First-principles data

formula  space group  case  method  remark  result  lab value
CoCu₂Pt₂  R-3m  -  MACE-MPA-0 (machine-learned potential)  -  atomic volume 13.7 Å³ per atom  -
SrMgAu2Ge2  P-3m1  (11-20) surface, 4.4 Å film  r²SCAN+SOC  -  surface energy per unit area 0.85 J m-2  -
RuPb2  I4/mcm  -  DFT-HSE06  -  E_f 0.19 eV/atom  -
Ga₂In₂S₃Te  Pm  In-site Hg (6-fold site), 1 in 8  PBEsol+D3(BJ)  doubtful: it includes the strain energy of another functional's geometry  substitutional energy 0.88 eV  -
AsGaInN  Pmm2  neutral As vacancy, 32-atom cell, from the pure elements  DFT-r2SCAN  -  defect formation energy -0.10 eV  -
Au₂Ga₂Sn  P6₃/mmc  -  BLYP  -  density of electronic states g(E) within roughly 0.4 eV on either side of the Fermi level 0.347 states/eV per atom  -
BaCaS₃Zn  Cmcm  neutral Zn vacancy, 36-atom cell, from the pure elements  DFT-r2SCAN  -  defect formation energy 4.08 eV  -
FO₃SeY  P2₁/m  -  DFT-HSE06  -  lattice parameter along the a axis 4.391 Å; b-axis length 7.006 Å; unit cell dimension c 6.563 Å; ρ 3.882 g/cm^3; mean nearest-neighbour distance 1.855 Å; conventional-cell β 95.48 deg  -
rock-salt GaN  Fm-3m  Au substituting for Ga, 1 in 16  DFT-r2SCAN  -  calculated largest gap near EF 0.264 eV; calculated electronic gap between occupied and empty levels 0.264 eV  undoped GaN (P63mc): band gap 3.39 eV (bulk)
Ca₄PbTe₅  I4/mmm  -  DFT-r2SCAN  -  lattice parameter along the a axis 4.538 Å; unit cell dimension c 32.11 Å; ρ 5.050 g/cm^3; mean nearest-neighbour distance 3.192 Å; separation of the closest pair of atoms 3.181 Å  -
TiNbSi  Ima2  -  PET-OMat-S (machine-learned potential)  -  K0 160 GPa  -
In3GaAl3N7  Cm  Cd substituting for In (site 1 of 3), 1 in 6  TASK  doubtful: the moment doesn't fit the electron count, so bands are partly filled on this k-mesh  total magnetization of the cell 0.810 μ_B; largest local spin magnetic moment μ_spin 0.233 μ_B  -